Calculated properties

A Zn atom (bonded to 4 O; 3.52 Å from the defect) at interstitial H (charge +1; as a hydroxyl; nearest metals In at 2.3 Å, Zn at 2.5 Å, In at 2.6 Å, In at 2.6 Å and In at 2.9 Å) in amorphous indium zinc oxide with an atomic In:Zn ratio of 1:1 was studied in HSE06 on r2SCAN geometries (remark: such values missed their lab check; a learned potential made the glass), where its nuclear quadrupole coupling constant C_Q of ⁶⁷Zn equals 18.0 MHz.
Within DFT-r2SCAN, a Zn atom (bonded to 4 O at 1.92 to 2.32 Å) in amorphous Ga-Zn oxide (Ga:Zn = 1:1) (defect-free, quenched sample 2) (remark: such values missed their lab check; a learned potential made the glass) is found to have a nuclear quadrupole coupling constant C_Q of ⁶⁷Zn of 37.6 MHz and an asymmetry η_Q of the quadrupole coupling tensor of 0.51.
Within HSE06 on r2SCAN geometries, a Zn atom (bonded to 4 O; 3.49 Å from the defect) at an O vacancy (charge +2; the missing O was bonded to 3 In; nearest metals In at 2.1 Å, In at 2.2 Å, In at 2.3 Å, In at 3.2 Å and In at 3.3 Å) in a-In–Ga–Zn–O with cation ratio In:Ga:Zn = 3:1:1 (remark: such values missed their lab check; a learned potential made the glass) is found to have a nuclear quadrupole coupling constant C_Q of ⁶⁷Zn of 25.2 MHz.
A Zn atom (bonded to 4 O; 3.94 Å from the defect) at interstitial H (charge +1; as a hydroxyl; nearest metals Ga at 2.4 Å, In at 2.6 Å, In at 2.6 Å, Zn at 2.7 Å and Zn at 2.9 Å) in amorphous In-Ga-Zn oxide (In:Ga:Zn = 1:3:6) was studied in HSE06 on r2SCAN geometries (remark: such values missed their lab check; a learned potential made the glass), where its nuclear quadrupole coupling constant C_Q of ⁶⁷Zn equals 16.2 MHz.
Within HSE06 on r2SCAN geometries, a Zn atom (bonded to 4 O; 3.95 Å from the defect) at interstitial H (charge -1; as H on metal; nearest metals In at 1.7 Å, Ga at 2.6 Å, Zn at 2.7 Å, Ga at 2.8 Å and Zn at 3.1 Å) in a-In–Ga–Zn–O with cation ratio In:Ga:Zn = 2:1:3 (remark: such values missed their lab check; a learned potential made the glass; usually not the lowest form at this charge; includes a lasting rearrangement of the glass) is found to have a nuclear quadrupole coupling constant C_Q of ⁶⁷Zn of 24.8 MHz.
A Zn atom (bonded to 4 O; 3.92 Å from the defect) at an O vacancy (charge +2; the missing O was bonded to 2 In and 2 Zn; nearest metals In at 2.2 Å, In at 2.4 Å, Zn at 2.7 Å, Zn at 2.9 Å and Zn at 3.1 Å) in melt-quenched amorphous InGaZnO4 (quench rate 270 K/ps) was studied in LAK on r2SCAN geometries (remark: such values missed their lab check; a learned potential made the glass), where its nuclear quadrupole coupling constant C_Q of ⁶⁷Zn equals 30.8 MHz.
A Zn atom (bonded to 4 O; 3.26 Å from the defect) at interstitial H (charge -1; as a hydroxyl; nearest metals Zn at 2.4 Å, Zn at 2.5 Å, In at 2.7 Å, Zn at 2.9 Å and Zn at 3.3 Å) in a-In–Ga–Zn–O with cation ratio In:Ga:Zn = 5:1:6 was studied in LAK on r2SCAN geometries (remark: such values missed their lab check; a learned potential made the glass; it may ionize in a larger cell; metals trap two of the electrons, and in HSE06 such forms are almost never as stable as charge +1), where its nuclear quadrupole coupling constant C_Q of ⁶⁷Zn equals -23.3 MHz.
A Zn atom (bonded to 4 O; 3.97 Å from the defect) at an O vacancy holding one H (charge -1; as H on metal; the missing O was bonded to 1 In, 2 Ga and 1 Zn; nearest metals Ga at 1.6 Å, In at 1.8 Å, Ga at 2.1 Å, Zn at 2.6 Å and Zn at 3.6 Å) in a-In–Ga–Zn–O with cation ratio In:Ga:Zn = 1:2:1 was studied in LAK on r2SCAN geometries (remark: such values missed their lab check; a learned potential made the glass; metals trap two of the electrons, and in HSE06 such forms are almost never as stable as charge +1), where its nuclear quadrupole coupling constant C_Q of ⁶⁷Zn equals 16.8 MHz.
A Zn atom (bonded to 4 O; 3.87 Å from the defect) at an O vacancy (charge +2; the missing O was bonded to 3 In and 1 Zn; nearest metals Zn at 1.7 Å, In at 2.6 Å, In at 2.7 Å, In at 2.8 Å and Zn at 3.2 Å) in amorphous indium zinc oxide with an atomic In:Zn ratio of 1:3 was studied in DFT-r2SCAN (remark: such values missed their lab check; a learned potential made the glass; includes a lasting rearrangement of the glass), where its nuclear quadrupole coupling constant C_Q of ⁶⁷Zn equals 20.7 MHz and its asymmetry η_Q of the quadrupole coupling tensor equals 0.29.
Within DFT-r2SCAN, a Zn atom (bonded to 3 O; to 4 O without the defect; 1.48 Å from the defect) at an O vacancy (charge 0; the missing O was bonded to 3 In and 1 Zn; nearest metals Zn at 1.5 Å, In at 2.0 Å, In at 2.4 Å, In at 2.7 Å and In at 3.4 Å) in a-In–Ga–Zn–O with cation ratio In:Ga:Zn = 3:1:2 (remark: such values missed their lab check; a learned potential made the glass; includes a lasting rearrangement of the glass; the sign means little, as η is near 1) is found to have a nuclear quadrupole coupling constant C_Q of ⁶⁷Zn of 4.7 MHz and an asymmetry η_Q of the quadrupole coupling tensor of 0.94.
Within HSE06 on r2SCAN geometries, a Zn atom (bonded to 4 O; 3.05 Å from the defect) at interstitial H (charge -1; as H on metal; nearest metals Zn at 1.7 Å, Ga at 1.7 Å, Zn at 2.9 Å, Zn at 3.0 Å and In at 3.3 Å) in amorphous In-Ga-Zn oxide (In:Ga:Zn = 1:1:2) (remark: such values missed their lab check; a learned potential made the glass; usually not the lowest form at this charge; includes a lasting rearrangement of the glass) is found to have a nuclear quadrupole coupling constant C_Q of ⁶⁷Zn of 33.3 MHz.
A Zn atom (bonded to 4 O; 2.47 Å from the defect) at interstitial H (charge -1; as a hydroxyl; nearest metals Zn at 2.5 Å, In at 2.7 Å, In at 2.8 Å, Ga at 2.9 Å and Zn at 2.9 Å) in a-In–Ga–Zn–O with cation ratio In:Ga:Zn = 2:2:1 was studied in DFT-r2SCAN (remark: such values missed their lab check; a learned potential made the glass; it may ionize in a larger cell; metals trap two of the electrons, and in HSE06 such forms are almost never as stable as charge +1; includes a lasting rearrangement of the glass), where its nuclear quadrupole coupling constant C_Q of ⁶⁷Zn equals -20.2 MHz and its asymmetry η_Q of the quadrupole coupling tensor equals 0.67.